First-principles data

crystal, space group, case, method, remark, result
carbon diselenide (CSe2), P4_2/mnm, under 1 GPa, LDA, -, enthalpy relative to the R-3c structure 20.75 meV/atom
WGaF6, F-43m, -, r2SCAN, doubtful, volume 18 Å³/atom